First-principles data

CH₃/Ru(0001), clean surface, non-dissociative adsorption, θ = 0.99 nm⁻² by rev-vdW-DF2 (remark: the same calculation in r2SCAN+rVV10 missed its lab check) => adsorption energy, negative when adsorption is favourable -2.48 eV
fluorinated α-Al2O3(0001), with 10.2 F per nm², reaction Al* + 3 F* + 3 SiCl4(g) → Al vacancy + AlCl3(g) + 3 SiFCl3(g) at a top Al atom (originally bonded to 3 F and 3 O), in a rebuilt form of the surface, 1.37 nm² cell by RPBE//r²SCAN+rVV10 (remark: r2SCAN+rVV10 missed its lab check on which materials etch; the starting site has a lower form; the surface has many rebuilt forms, and lower ones may exist) => ΔE_rxn per atom removed (overall reaction) 2.08 eV
adsorbed Hf atom on the Si termination of C49 HfSi₂(021), ideal, unreconstructed surface by PBEsol + transition-state theory with r²SCAN vibrations (remark: the same calculation in r2SCAN missed its lab check on pure metals' adatoms; a lower path may exist; another, rearranged cut of this plane is lower; this ideal face wouldn't be stable in equilibrium) => log10 of the [100]-direction defect diffusion coefficient in cm²/s at 300 °C -14.9, log10 of the mass-transfer surface diffusivity δs·Ds in cm^3/s along [100] at 100 °C, stoichiometric composition -55.4, log10 of the mass-transfer surface diffusivity δs·Ds in cm^3/s along [100] at 300 °C, stoichiometric composition -39.4, log10 of the mass-transfer surface diffusivity δs·Ds in cm^3/s along [100] at 400 °C, stoichiometric composition -35.0
OH⁻-induced Si–O bond scission in Si(CH₃)₂(OH)–OSi(OH)₃ (low-k OSG cluster model) in aqueous solution, extra explicit waters: 3, etchant: 1 M, mechanism: associative by ωB97M-V/C-PCM//B3LYP-D4 (remark: this method missed its lab check) => free energy of the pre-reaction complex with respect to the isolated reactants at 25 °C -30.4 kJ/mol, first transition-state free energy referenced to the reactants at infinite separation (silicon–oxygen bond formation, 25 °C) 39.6 kJ/mol, relative Gibbs energy of the intermediate adduct (25 °C, separated reactants taken as zero) 31.4 kJ/mol, Gibbs free energy of TS2 (Si–O bond cleavage) relative to the separated reactants at 25 °C 52.7 kJ/mol, Gibbs free energy of the product complex relative to the separated reactants at 25 °C -5.6 kJ/mol
ferroelectric LiNbO₃, interstitial Cr atom (Crᵢ) by r²SCAN with HSE06 band edges (remark: a lower state may be missing; less sure for a partly filled d or f shell; the host's gap is unsure; the guest may have taken a host atom's site) => charge-state transition level (3+/2+) referenced to the VBM 4.17 eV, charge-state transition level (3+/2+) under the CBM 0.86 eV
AlN, vanadium on the Al site, charge state 0, 2 unpaired spins by r²SCAN => V–N distance to the 3 nearest N neighbors 1.97 Å, V–N stretching force constant for the 3 nearest N neighbors 9.7 eV/Å², 4th shortest V–N interatomic distance 2.02 Å, spring constant along the line from vanadium to the 4th closest nitrogen atom 7.3 eV/Å²
Si(111) with a full top-site H termination (one H per top Si atom) after adsorbing 3.5 H per nm², in-plane supercell area: 1.15 nm2 by RPBE//r²SCAN+rVV10 (remark: a rebuilt layer, which a real surface needn't reach; r2SCAN+rVV10 missed its lab check on level shifts) => modification-induced vacuum level shift, measured against the potential deep inside the slab 0.12 eV
a-InGaZnO₄ model prepared by cooling at 270 K/ps, O atom (bonded to 1 In, 1 Ga and 1 Zn; 3.56 Å from the defect) at an O vacancy (charge 0; the missing O was bonded to 2 In, 1 Ga and 1 Zn; nearest metals Ga at 1.5 Å, Zn at 2.2 Å, In at 2.3 Å, In at 2.8 Å and Ga at 3.3 Å) by HSE06 on r²SCAN geometries (remark: such values missed their lab check; a learned potential made the glass) => ¹⁷O quadrupole coupling constant (C_Q) 5.24 MHz